Computed values

r2SCAN predicts that Ti4CON2 (P2/m) has a Ti 3d partial density of states at the Fermi level per eV per Ti atom of 0.65, a C 2p partial density of states at the Fermi level per eV per C atom of 0.088, an O 2p partial density of states at the Fermi level per eV per O atom of 0.077 and a N 2p partial density of states at the Fermi level per eV per N atom of 0.075.

r2SCAN predicts that Mn2Rh9Ir (P4/mmm) has a Mn 3d partial density of states at the Fermi level per eV per Mn atom of 0.48, a Rh 4d partial density of states at the Fermi level per eV per Rh atom of 1.02 and an Ir 5d partial density of states at the Fermi level per eV per Ir atom of 1.02.

r2SCAN gives HfZr (P-6m2) a Hf 5d partial density of states at the Fermi level per eV per Hf atom of 0.50 and a Zr 4d partial density of states at the Fermi level per eV per Zr atom of 0.70.

r2SCAN gives NiPd3Se6 (R3) a Ni 3d partial density of states at the Fermi level per eV per Ni atom of 0.58, a Pd 4d partial density of states at the Fermi level per eV per Pd atom of 0.37 and a Se 4p partial density of states at the Fermi level per eV per Se atom of 0.41.

r2SCAN gives Ta2VIr (Fm-3m) a Ta 5d partial density of states at the Fermi level per eV per Ta atom of 0.18, a V 3d partial density of states at the Fermi level per eV per V atom of 0.31 and an Ir 5d partial density of states at the Fermi level per eV per Ir atom of 0.18.

r2SCAN gives Li3Pd4Sb (I4/mmm) a Pd 4d partial density of states at the Fermi level per eV per Pd atom of 0.22, a Sb 5s partial density of states at the Fermi level per eV per Sb atom of 0.077 and a Sb 5p partial density of states at the Fermi level per eV per Sb atom of 0.54.

r2SCAN gives NdCo2As2 (I4/mmm) a Nd 5d partial density of states at the Fermi level per eV per Nd atom of 0.36, a Co 3d partial density of states at the Fermi level per eV per Co atom of 0.51, an As 4s partial density of states at the Fermi level per eV per As atom of 0.027 and an As 4p partial density of states at the Fermi level per eV per As atom of 0.18.

r2SCAN predicts that YRh2P2 (P4/nmm) has an Y 4d partial density of states at the Fermi level per eV per Y atom of 0.48, a Rh 4d partial density of states at the Fermi level per eV per Rh atom of 0.49 and a P 3p partial density of states at the Fermi level per eV per P atom of 0.24.